Crystal & Space group & Functional & Result \\
\hline
Co-Ni compound CoNi2 & I4/mmm, no. 139 & r²SCAN & shortest Co–Co bond length 2.45 Å; shortest Ni–Ni bond length 2.45 Å \\
MnNpO4(OH)2 & P-1, no. 2 & r2SCAN+U & dNN(O–H) 0.97 Å; dNN(Np–O) 1.83 Å; dNN(Mn–O) 1.90 Å \\
BaPtGe3 & I4mm & r²SCAN & dNN(Pt–Ge) 2.54 Å; dNN(Ba–Ge) 3.40 Å \\
Ag7Se3S & Cm, no. 8 & r²SCAN & dNN(Ag–S) 2.49 Å; dNN(Ag–Se) 2.59 Å \\
CuNiPtO4 & Imma & r2SCAN+U & dNN(Cu–O) 1.93 Å; dNN(Pt–O) 2.01 Å; dNN(Ni–O) 2.02 Å \\
LiBaPuO5 & C2/c & r²SCAN & dNN(Pu–O) 1.92 Å; dNN(Li–O) 2.00 Å; dNN(Ba–O) 2.58 Å \\
Ti-Rh-Al compound TiRh6Al5 & Cmmm, no. 65 & r²SCAN & dNN(Rh–Al) 2.58 Å; dNN(Ti–Rh) 2.60 Å \\
Sr-Sc-In compound SrScIn2 & Pmma, no. 51 & r²SCAN & dNN(Sc–In) 3.10 Å; dNN(Sr–In) 3.49 Å \\